Simulation summary

At the PET-OMAD-S (machine-learned potential) level, the (110) surface of Zr5Ru [P4/mmm] (film thickness 4.6 Å) shows a surface energy of 1.3 J/m².
At the r2SCAN+D4 level, the (010) surface of ordered Hg0.4Zn0.6Se0.8Te0.2 [R3m] (film thickness 4.2 Å) (remark: doubtful: it includes the strain energy of another functional's geometry) shows a surface energy of 0.3 J/m².
According to r²SCAN, the (010) surface of Hg3SSe2 [Cc] (19.3 Å film) has a surface energy of 0.2 J/m².
According to r2SCAN+D3(BJ)-ATM, the (110) surface of ordered Zr0.8Ti0.2Zn [P4/mmm] (film thickness 4.6 Å) has a surface energy of 2.1 J/m².
At the HSE level, the (10-10) surface of WPt5 [R32] (film thickness 5.5 Å) (remark: doubtful: it includes the strain energy of another functional's geometry) shows a surface energy of 2.2 J/m².
According to BLYP, the (100) surface of Pt4NiGa [Cmmm] (film thickness 7.8 Å) (remark: doubtful: it includes the strain energy of another functional's geometry) has a surface energy of 1.3 J/m².
According to LDA, the (110) surface of FePt2Au [P4/mmm] (film thickness 7.8 Å) (remark: doubtful: it includes the strain energy of another functional's geometry) has a surface energy of 2.3 J/m².
According to LDA, the (100) surface of RbAgO2 [Cmcm] (film thickness 11.6 Å) (remark: doubtful: it includes the strain energy of another functional's geometry) has a surface energy of 0.3 J/m².
At the LDA level, the (010) surface of InGa3N2As2 [Cm] (9.0 Å film) (remark: doubtful: it includes the strain energy of another functional's geometry) shows a surface energy of 0.0 J/m².
According to r2SCAN+SOC, the (11-20) surface of Ti2Ir3Sn2 [R3m] (film thickness 11.0 Å) (remark: doubtful: it includes the strain energy of another functional's geometry) has a surface energy of 1.4 J/m².
According to r²SCAN, the (11-20) surface of ordered LaNiAs0.5P0.5 [P-6m2] (film thickness 6.1 Å) has a surface energy of 1.3 J/m².
At the GGA-PBEsol level, the (10-10) surface of Mo2PtC [P-3m1] (film thickness 10.0 Å) shows a surface energy of 2.3 J/m².
At the GGA-PBEsol level, the (11-20) surface of ordered Hf0.5Zr0.5As0.5P0.5 [P-3m1] (film thickness 9.2 Å) shows a surface energy of 1.9 J/m².
According to LDA, the (110) surface of VSnO4 [I4_1md] (film thickness 9.2 Å) (remark: doubtful: it includes the strain energy of another functional's geometry) has a surface energy of 1.1 J/m².
At the vdW-DF3-opt1 level, the (101) surface of Cu2SiSe4 [I-42m] (film thickness 14.2 Å) (remark: doubtful: it includes the strain energy of another functional's geometry) shows a surface energy of 0.4 J/m².
According to HSE, the (100) surface of TiTa [P4/nmm] (8.2 Å film) (remark: doubtful: it includes the strain energy of another functional's geometry) has a surface energy of 2.0 J/m².